Computed values

[r2SCAN meta-GGA] perovskite YGaO3 [Pnma], (001) surface: surface energy = 1.53 J/m2
[r2SCAN meta-GGA] GaSnO2 [R-3m]: volume = 13.3 Å³/atom
[r2SCAN meta-GGA] Bi16Sc15ZrS48 [R3]: energy of formation = -1.26 eV/atom
[r²SCAN+rVV10] Cs2SnO12H6 [P-3]: energy of formation = -0.85 eV/atom
[r²SCAN+rVV10] Ta2NiS4 [P-3m1]: exfoliation energy = 25.1 meV/Å²
[r2SCAN meta-GGA] Zr3InC [Cmcm]: volume = 19.2 Å³/atom
[r2SCAN meta-GGA] Zr6C3O2 [C2/m]: shear modulus = 117 GPa, Young's modulus = 292 GPa
[r2SCAN meta-GGA] Ca3Ir2In2 [Pbcm]: calculated band gap = 0.00 eV